Simulation summary

Q: What does optB88-vdW//r2SCAN+rVV10 give for WF6 adsorbed on clean W(110) (1.13 nm² supercell) (remark: not checked against measurements; a lower, reacted state exists)?
A: The energy change on adsorption of the intact molecule (negative if bound) is -1.75 eV.